{"formula": "Ce3 K3 Pu1 S8", "sg": "R-3m", "xc": "r2SCAN+rVV10", "density of states at the Fermi energy [per eV per atom]": 1.00}
{"formula": "C10H8Br2CdCl2N2", "sg": "P21/c", "xc": "r2SCAN+rVV10", "E_above_hull [meV/atom]": 297, "cohesive energy of the solid [eV atom⁻¹]": 4.66, "mass density [g/cm3]": 2.51}
{"formula": "Ge1 In4 La3", "sg": "I4/mcm", "xc": "r2SCAN", "enthalpy of formation [eV atom⁻¹]": -0.73}
{"formula": "Pt2 Ru1 V1", "sg": "P4/mmm", "xc": "r2SCAN", "L* (CIELAB colour)": 85, "CIELAB a*": 2, "CIELAB b*": -3, "CIE 1976 a,b chroma": 3}
{"formula": "C3 Mg1 S6 Ta6", "sg": "C2/m", "xc": "r2SCAN", "remark": "metallic, and in good metals electrons carry most of the heat", "Pugh's ductility index (B/G)": 1.60, "v_l [km/s]": 4.74, "transverse sound velocity [km/s]": 2.77, "average acoustic velocity [km/s]": 3.07, "Debye temperature (Θ_D) [K]": 364, "κ_min [W/(m·K)]": 0.90}
{"formula": "B2 Mo1 Nb2 Ru5", "sg": "P4/mbm", "xc": "r2SCAN", "number of electrons in occupied 4d states per Nb atom": 4.0, "occupied Nb 4d band center relative to the Fermi level [eV]": -2.94, "number of electrons in occupied 4d states per Mo atom": 5.0, "occupied Mo 4d band center relative to the Fermi level [eV]": -3.39, "number of electrons in occupied 4d states per Ru atom": 7.2, "occupied Ru 4d band center relative to the Fermi level [eV]": -3.38}
{"formula": "Ga4 Ni1 Rh5", "sg": "P4/mmm", "xc": "r2SCAN", "number of electrons in occupied 3d states per Ni atom": 8.6, "occupied Ni 3d band center relative to the Fermi level [eV]": -2.22, "number of electrons in occupied 4d states per Rh atom": 8.4, "occupied Rh 4d band center relative to the Fermi level [eV]": -3.05, "number of electrons in occupied 4s states per Ga atom": 1.0, "occupied Ga 4s band center relative to the Fermi level [eV]": -8.13}
{"formula": "Ir13 Si9 Y4", "sg": "Pmmn", "xc": "r2SCAN", "single-crystal elastic constant C11 [GPa]": 338, "single-crystal elastic constant C12 [GPa]": 157, "single-crystal elastic constant C13 [GPa]": 161, "single-crystal elastic constant C22 [GPa]": 355, "single-crystal elastic constant C23 [GPa]": 166, "single-crystal elastic constant C33 [GPa]": 360}
{"formula": "Cs2PtBr4", "sg": "P4/mmm", "xc": "HSE06", "theoretical energy gap [eV]": 3.06}
{"formula": "Bi1 In1 Mg4", "sg": "P4/mmm", "xc": "r2SCAN", "number of electrons in occupied 6p states per Bi atom": 4.9, "occupied Bi 6p band center relative to the Fermi level [eV]": -3.08}
{"formula": "Cl6 K1 Mo1", "sg": "C2/c", "xc": "r2SCAN+U+rVV10 shifted to the HSE06 gap", "long-wavelength index of refraction": 2.17, "high-frequency relative permittivity": 4.70, "n at 589 nm": 2.56, "zero-frequency electronic birefringence Δn(0)": 0.214, "Δn(589 nm)": 0.334, "photon energy at which the direct absorption coefficient reaches 1 μm⁻¹ [eV]": 1.55}
{"formula": "Cl1 I2 Pu1", "sg": "Immm", "xc": "HSE06", "theoretical energy gap [eV]": 2.52}
{"formula": "Ag2 Ba1 Cl8 Pu1", "sg": "P-1", "xc": "r2SCAN+U", "Ag–Cl nearest-neighbor distance [Å]": 2.47, "Pu–Cl nearest-neighbor distance [Å]": 2.60, "Ba–Cl nearest-neighbor distance [Å]": 3.06}
{"formula": "Sr2Rh2Al3", "sg": "C2/m", "xc": "r2SCAN", "bulk modulus K [GPa]": 70}
{"formula": "Ag1 S4 Sr1 Ta1", "sg": "P21/m", "xc": "r2SCAN+rVV10", "electric field gradient V_zz at Ag [×10²¹ V/m²]": -7.27, "η_Q(Ag)": 0.38, "electric field gradient V_zz at Sr [×10²¹ V/m²]": -4.21, "η_Q(Sr)": 0.73, "unsigned quadrupole coupling constant (QCC) of Sr [MHz]": 31.0, "highest zero-field quadrupole resonance frequency of the Sr nuclei [MHz]": 4.94}
{"formula": "Sb2 Th1", "sg": "P4/nmm", "xc": "r2SCAN+rVV10", "bulk modulus K [GPa]": 80}